Simulation summary

| crystal | system | method | remark | result |
|---|---|---|---|---|
| vacuum-separated HfO2 (011) slab containing 6 cation planes and constructed from the non-centrosymmetric orthorhombic structure (space group Pca2_1) | P along c, adsorption of 1 OH⁻ on the P+ surface and 1 H⁺ on the P− surface per 37 Å² | r2SCAN+rVV10 | not checked against measurements; sensitive to the arrangement of H; the k-mesh can miss a band edge | electron affinity E_vac − E_C (bulk E_C, surface with positive bound polarization charge) 2.44 eV; E_vac − E_CBM(bulk) at the negative polar face 1.26 eV |
| Si in place of one Mo atom 2.1 Å below the Mo(110) surface | - | r2SCAN+rVV10 on rescaled rev-vdW-DF2 geometries | the same calculation in rev-vdW-DF2 missed its lab check on pure metals | substitution energy of Si for Mo relative to bulk Si and bulk Mo -0.37 eV; E_segr from a like site at 4.4 Å depth to this site (negative if exothermic) 0.12 eV |
| Rh interstitial in a-Ta50Si20N30 | initially placed in the largest voids and relaxed, averaged over sites | PBEsol on r2SCAN geometries | the same calculation in r2SCAN missed its lab check; a learned potential made the glass; the glass settled further at some sites; single hops understate the barrier to diffusion | lowest single-hop migration barrier 1.30 eV; transition-state solution energy for the easiest hop, relative to bulk rhodium 0.63 eV |
| NH2/NH-terminated β-Si3N4(0001) with 6.0 NH2 nm⁻² and 6.0 NH nm⁻² | surface N atom (bonded to 2 H and 2 Si; donating 2 H bonds to N; 1.4 Å below the adsorbate-free surface's top heavy atom) beside the adsorbed product of the step N-WF5* + NH3 → N-WF4(NH2)* + HF (earlier: WF6 binds at N-H and loses F as HF), surface concentration Γ = 0.67 nm⁻² | HSE06 ΔSCF on r2SCAN+rVV10 geometries | its lab check passed, but had no case like this; the product may have lower forms | E_B(N 1s) (adsorbate-free surface E_vac = 0, calibrated to one experimental line) 403.17 eV; nitrogen 1s core-electron binding energy shift (ΔCEBE) from the same level in the substrate 2.73 eV |
| Mo monomer on a monolayer of Ag strained pseudomorphically to W(110) | - | r2SCAN+rVV10 | not checked against measurements; the clean slab's structure differs between functionals; the added element's arrangement is assumed | adatom migration barrier for hopping in the most favorable direction 0.187 eV |
| Ru(0001) with one fcc-bound H atom per top-layer Ru atom | C atom (in C6H19N2Si, which has no bond to the surface; bonded to 3 H and Si; C-Si 1.87 Å) of reacted SiMe2(NMe2)2 (turned into C6H19N2Si (with H from the slab, with no bond to the surface)), surface concentration Γ = 0.99 nm⁻² | r2SCAN on r2SCAN+rVV10 geometries | other products may be lower | ground-state Bader charge of C -0.77 e |
| Al(Me-amd)(C2H5)2 adsorbed on Al-terminated θ-CuAl2(001) | Me-amd: N,N'-dimethylacetamidinate | optB88-vdW//rev-vdW-DF2 | the same calculation in rev-vdW-DF2 missed its lab check | binding energy to the surface (negative if bound) -1.95 eV; formation energy relative to Al(s), CH4(g), NH3(g) and H2(g) 3.87 eV |
| α-cristobalite SiO2(101) with single silanols (one OH per surface Si) at 4.9 per nm² | reaction O-SiH(NMe2)2* + OH → O-Si(NMe2)2(OH)* + H (ligand's substitution by a radical; following O-H* + SiH(NMe2)3 → O-SiH(NMe2)2* + HNMe2; the grafted Si is bonded to one O of the surface), 1.63 nm² supercell | r2SCAN+rVV10 | - | transition-state interatomic distance of the Si–O bond made in the reaction 1.64 Å; d(Si–H) at the TS (bond cleaved) 1.97 Å; lower bound on the magnitude of the imaginary frequency at the transition state 149 1/cm |
| the reaction Rh(EtCp)(chd)* + O* → Rh(cyclo[C(CHCH3)CHCHCHCH])(chd)* + OH* on Rh(211) | chd: 1,3-cyclohexadiene | optB88-vdW//rev-vdW-DF2 | the same calculation in rev-vdW-DF2 missed its lab check | ΔE‡ from the separately adsorbed reactants 2.43 eV |
| gas-phase reaction GeMe(OH)3 → Ge(OH)3 + Me | - | PBE0-D3(BJ) | - | Ge-C internuclear distance to the outgoing ligand in the undissociated reactant 1.913 Å; Wiberg-Mayer bond order to the leaving group (total) 0.88; relaxed bond stiffness (inverse compliance) of the bond being cleaved 288 N/m; net Bader charge on the leaving group in the reactant -0.31 e; electronic dissociation energy to unrelaxed fragments 387 kJ mol⁻¹ |
| the reaction CHCCHO* → CHCCO* + H* on Cu(111) | - | rev-vdW-DF2 | - | C-H bond length in the transition state (breaking bond) 1.75 Å; rigid-slab imaginary frequency at the first-order saddle point, given as a positive number 763 1/cm; net charge on the adsorbate at the saddle point (Bader partitioning) -0.73 e; ZPE correction to the forward barrier -0.18 eV |
| GaN (P63mc) with Sn on 2.08% of the Ga sites (9.2×10²⁰ cm⁻³) | periodic array of neutral dopants, at the undoped r2SCAN lattice, no spin-orbit coupling | HSE06 on r2SCAN geometries | not checked against measurements | E_F − E_C (undoped host with the same number of electrons in jellium) 1.187 eV |